First-principles data

formula	space group	theory	height above the crystal of the lowest other structure found, in a learned potential at its own relaxed structures [meV per atom]
K2Mn3F12	#166	the learned potential PET-OMATPES	-7
Ba3Sm4O9	#146	the learned potential PET-OMat	40
U3P3S	#161	the learned potential PET-OMATPES	85
perovskite MnVO3	Pnma	the learned potential PET-OMATPES	1
Sr3Ir2O9	#166	the learned potential PET-OMATPES	27
KNi2Se2	#139	the learned potential PET-OMATPES	15
NbPtAl	Pnma	the learned potential PET-MAD	-24
Co5H	#87	the learned potential PET-OMATPES	-24
BaRh4P4	#65	the learned potential PET-MAD	40